Calculated properties

| Crystal | Symmetry | lab value | Theory | Result |
|---|---|---|---|---|
| O6Sc2W | P4_2/mnm | - | G0W0 with spin-orbit coupling | calculated VBM–CBM gap 4.10 eV |
| orthorhombic dimanganese boride | Fddd | Mn2B (phase not stated): band gap = 0 eV (a metal, no gap) | r2SCAN+DMFT at 600 K with a fixed double counting, paramagnetic | energy gap from paramagnetic DMFT 0.0 eV; largest DMFT instantaneous on-site magnetic moment (z component) 2.00 μ_B; largest long-time local moment (z component, paramagnetic DMFT) 0.43 μ_B |
| Cu3MnPt4 | I4/mmm | - | r²SCAN | calculated VBM–CBM gap 0.00 eV |
| HO3Sb | P2_1/c | - | r²SCAN | mean atomic volume 11.0 Å3/atom |